r2SCAN+rVV10 run on a shorted capacitor of polar (Pca21) HfO2 (001) between Ag(111) electrodes, 8 cation planes thick, fcc Ag strained to fit the film, abrupt single-domain model, polarization counted from cubic fluorite, at the interface that the polarization points away from (remark: not checked against measurements) finished: areal density of contacts from the film's O to the electrode's Ag = 11.5 per nm², shortest length of contacts from the film's O to the electrode's Ag = 2.12 Å, mean length of contacts from the film's O to the electrode's Ag = 2.30 Å, areal density of contacts from the film's Hf to the electrode's Ag = 19.1 per nm², shortest length of contacts from the film's Hf to the electrode's Ag = 3.33 Å, mean length of contacts from the film's Hf to the electrode's Ag = 3.55 Å
r2SCAN+rVV10 run on tetragonal (P4mm) BaTiO3(001) sandwiched between short-circuited Ag(001) electrodes, 16 cation planes thick, ending in TiO2 below and BaO above, fcc Ag strained to fit the film, abrupt single-domain model, polarized toward the top interface, at the interface that the polarization points away from (remark: not checked against measurements) finished: areal density of contacts from the film's O to the electrode's Ag = 12.7 per nm², shortest length of contacts from the film's O to the electrode's Ag = 2.33 Å, mean length of contacts from the film's O to the electrode's Ag = 2.33 Å, areal density of contacts from the film's Ti to the electrode's Ag = 25.4 per nm², shortest length of contacts from the film's Ti to the electrode's Ag = 3.19 Å, mean length of contacts from the film's Ti to the electrode's Ag = 3.19 Å